DFT results

crystal; space group; system; functional; remark; result; experimental value
MgLa2TiO6; R-3; -; SOGGA; -; calculated band gap 3.3 eV; -
Li3Cl2At; Imm2; -; PBEsol; -; "shear modulus (Hill average) 6.19 GPa; Young's modulus (Hill average) 16.85 GPa; Poisson's ratio (Hill average) 0.360; longitudinal speed of sound in a polycrystal 2.872 km/s; transverse speed of sound in a polycrystal 1.342 km/s"; -
K3SeH; Pm-3m; -; HSE06; -; calculated smallest direct gap 3.846 eV; -
Ca2SiO4; P2_1/m; -; WC; doubtful: it includes the strain energy of another functional's geometry; formation energy -3.1 eV/atom; Ca2SiO4 (phase not stated): formation enthalpy -538.5 kcal/mol (298 K)
Sc2Ta3TiFe6; I4mm; -; PBEsol; -; "density of states within about 0.4 eV of the Fermi level 0.699 states/eV per atom; spin polarisation near the Fermi level 26.43 %; shear modulus (Hill average) 84.00 GPa; Young's modulus (Hill average) 219.6 GPa; highest zone-centre vibration of the computed cell 309.9 cm⁻¹; largest spin moment on one atom 0.560 μB"; -
PbGe5Si2; P3m1; -; r2SCAN-L; doubtful: it includes the strain energy of another functional's geometry; formation energy 0.1 eV/atom; -
HfPdNiCu; Pmmm; -; LDA; -; volume 14 Å³/atom; -
cubic Li3Sb; -; +3% biaxial strain in the (001) plane, other dimensions held; evGW0@PBEsol; -; calculated band gap 1.2 eV; unstrained Li3Sb (β, Fm-3m): band gap 1.25 eV